Computed values

[r2SCAN+rVV10] a-Zr2Al2O7, reaction Zr-O + H2 → Zr-H + H-O of one molecule with one Zr-O bond, at one 2.12 Å bond picked for a low transition state, with the attacked Zr bonded to 6 O, and the leaving O to 2 Al and 1 Zr at angles of 108° and 130° to the bond, at the transition state (remark: a learned potential made the glass; the attacked bond doesn't fully break): interatomic distance from the attacked Zr center to the leaving-group O = 2.27 Å, d(Zr–H) between the attacked atom and the attacking atom from the molecule = 2.25 Å, distance between the attacking H of the molecule and the transferred H = 1.18 Å, distance between the leaving-group oxygen and the transferring hydrogen = 1.11 Å